Calculated properties

Ba8PtAs2 (C2/m); r2SCAN meta-GGA; plasma energy: 1.30 eV; root-mean-square Fermi velocity: 2.07 ×10⁵ m/s; product of resistivity and mean free path: 65.2 ×10⁻¹⁶ Ω m²; ħω_p,min: 1.00 eV; maximum Drude plasma frequency: 1.56 eV; product of resistivity and electron mean free path along the most favourable axis: 48.5 ×10⁻¹⁶ Ω m²